At the r²SCAN level, an O atom (bonded to 2 In and 1 Zn at 1.92 to 2.13 Å) in amorphous indium-zinc oxide (1:1 In:Zn) (melt-quench model no. 7, without defects) (remark: such values missed their lab check; a learned potential made the glass) shows a quadrupole coupling C_Q of ¹⁷O of 5.26 MHz and a field-gradient asymmetry η of 0.16.